Calculated properties

Substitutional Zn (Zn_Ag) in fcc Ag (1 in 27) was studied in PBE, where its substitution energy E_sub equals -0.27 eV.

Within PET-OMAD-S (machine-learned potential), Ta substituting for Nb in WNbSe2Te2 (P3m1) (1 in 4) (remark: doubtful: it includes the strain energy of another functional's geometry) is found to have a substitution energy E_sub of 0.23 eV.

Within r2SCAN, a substitutional Sn impurity at the Si site (Sn_Si) in Ir2Si2Y (I4/mmm) (1 in 10) is found to have a substitution energy E_sub of 2.00 eV.

A substitutional Nb impurity at the Ti site (Nb_Ti) in tausonite (O3SrTi) (1 in 7) was studied in MACE-MPA-0 (machine-learned potential), where its substitution energy E_sub equals 1.13 eV.

Within rSCAN, a substitutional Mn impurity at the Li site (Mn_Li) in Al2LiPd (Fm-3m) (1 in 8) (remark: doubtful) is found to have a substitution energy E_sub of 0.90 eV.

A substitutional I impurity at the Se site (I_Se) (site 2 of 3) in SSe3Ti2 (P3m1) (1 in 12) was studied in r2SCAN+D3(BJ), where its substitution energy E_sub equals 0.22 eV.

Zn substituting for Si (next to 4 Si and 4 Zr) in ZrSi2 (Cmcm) (under +1.2% of biaxial strain in the (001) plane, 1 in 20) was studied in PBE, where its substitution energy E_sub equals 0.29 eV.

A substitutional Zn impurity at the Al site (Zn_Al) in AlAsGaP (Pmm2) (1 in 8) was studied in LDA, where its substitution energy E_sub equals 1.23 eV.

A substitutional In impurity at the Hf site (In_Hf) in GeHfO4 (F-43m) (1 in 4) was studied in r2SCAN+D3(BJ) (remark: doubtful: it includes the strain energy of another functional's geometry), where its substitution energy E_sub equals 8.58 eV.

Within PBEsol, Ge substituting for Sb (next to 2 Ga and 2 In) in InGa2AlSb4 (Pmm2) (1 in 16) (remark: doubtful) is found to have a substitution energy E_sub of 0.44 eV.

A substitutional Zr impurity at the Ti site (Zr_Ti) in C2SiTi (P63mc) (1 in 8) was studied in PBE (remark: doubtful: it includes the strain energy of another functional's geometry), where its substitution energy E_sub equals 0.46 eV.

Within PBEsol, a substitutional Pb impurity at the Ta site (Pb_Ta) in C2NbTa (P4/mmm) (1 in 8) (remark: doubtful: it includes the strain energy of another functional's geometry) is found to have a substitution energy E_sub of 8.17 eV.

A substitutional Si impurity at the Sb site (Si_Sb) in half-Heusler NiSbSc (1 in 8) was studied in PET-OMat-S (machine-learned potential), where its substitution energy E_sub equals 0.47 eV.

Hf substituting for Ta in TiTaCo6 (P4/mmm) (1 in 4) was studied in vdW-DF-cx (remark: doubtful: it includes the strain energy of another functional's geometry), where its substitution energy E_sub equals 0.27 eV.

Within optB88-vdW, a substitutional As impurity at the Se site (As_Se) (site 1 of 3) in MoSe3Te5W3 (Pm) (1 in 6) (remark: doubtful: it includes the strain energy of another functional's geometry) is found to have a substitution energy E_sub of 1.17 eV.

Within PBEsol, a substitutional Ge impurity at the Sn site (Ge_Sn) in AgCu2Sn (P-6m2) (1 in 8) is found to have a substitution energy E_sub of 0.26 eV.

A substitutional Cl impurity at the S site (Cl_S) in SSe3Sn2 (P2/m) (1 in 4) was studied in r2SCAN+D3(BJ), where its substitution energy E_sub equals -0.41 eV.

Si substituting for Al in PtCuAl4 (I422) (1 in 16) was studied in PET-OMat-S (machine-learned potential), where its substitution energy E_sub equals 0.39 eV.

A substitutional Hg impurity at the Cu site (Hg_Cu) in stannite-type CuGaSe4Zn2 (1 in 4) was studied in SevenNet-l3i5 (machine-learned potential), where its substitution energy E_sub equals 0.48 eV.

A substitutional In impurity at the Si site (In_Si) (10-fold site) in CoNiSi4 (R-3m) (1 in 16) was studied in PBE (remark: doubtful: it includes the strain energy of another functional's geometry), where its substitution energy E_sub equals 1.86 eV.

Within SevenNet-l3i5 (machine-learned potential), Zn substituting for B in In2BPAs2 (I-4m2) (1 in 5) is found to have a substitution energy E_sub of -1.91 eV.

A substitutional Pb impurity at the In site (Pb_In) in L21 Au2InLu (1 in 8) was studied in PBEsol, where its substitution energy E_sub equals 0.63 eV.

Within PBE, a substitutional Al impurity at the Zn site (Al_Zn) in HgSTeZn (Pmm2) (1 in 8) is found to have a substitution energy E_sub of 0.06 eV.

Within MACE-MPA-0 (machine-learned potential), a substitutional O impurity at the N site (O_N) in rock-salt NSc (Fm-3m) (1 in 16) is found to have a substitution energy E_sub of -3.41 eV.

Within MACE-MPA-0 (machine-learned potential), a substitutional C impurity at the N site (C_N) (next to 1 Ge and 2 Si) in GeN8Si5 (I-4) (1 in 16) is found to have a substitution energy E_sub of 2.34 eV.

Within RPBE, a substitutional Bi impurity at the Hg site (Bi_Hg) (site 1 of 3) in Cd3Hg3STe5 (Cm) (1 in 9) (remark: doubtful: it includes the strain energy of another functional's geometry) is found to have a substitution energy E_sub of 0.89 eV.

Within PBEsol, a substitutional Se impurity at the P site (Se_P) in CuNa2P (Cmcm) (1 in 8) is found to have a substitution energy E_sub of -0.33 eV.

Within r2SCAN+D3(BJ)-ATM, a substitutional Zn impurity at the Ga site (Zn_Ga) in AlGaO6Sc2 (R3) (1 in 4) (remark: doubtful: it includes the strain energy of another functional's geometry) is found to have a substitution energy E_sub of 3.21 eV.

Within PBEsol, a substitutional Zn impurity at the Hg site (Zn_Hg) (next to 1 Se and 3 Te) in Hg2SeTe (R3m) (1 in 14) is found to have a substitution energy E_sub of -0.69 eV.

Within PBE+D3(BJ), V substituting for Ti (site 1 of 2) in LiTi3S6 (P-3m1) (1 in 12) is found to have a substitution energy E_sub of 1.47 eV.

Within LDA, Se substituting for N in Li3N (P6/mmm) (under +1% of biaxial strain in the (0001) plane, 1 in 8) (remark: doubtful: it includes the strain energy of another functional's geometry) is found to have a substitution energy E_sub of 0.39 eV.

Within PBE+D3(BJ), substitutional As (As_Te) in t-Te (under +1.2% of biaxial strain in the (0001) plane, 1 in 27) is found to have a substitution energy E_sub of 0.14 eV.